Simulation summary

compound & symmetry & system & method & remark & result \\
\hline
NiPdPtFe & P2/m & - & LDA & doubtful: it includes the strain energy of another functional's geometry & formation energy -0.06 eV per atom \\
Sr2ZnH6 & I4/mmm & - & WC & doubtful: it includes the strain energy of another functional's geometry & formation energy -0.52 eV per atom \\
MoZrHf₂N₄ & P4mm & - & MACE-MPA-0 (machine-learned potential) & - & volume 11.5 Å³ per atom \\
Ga3P2As & Cm & Imm2 order & HSE06@PBE & - & theoretical band gap 2.07 eV \\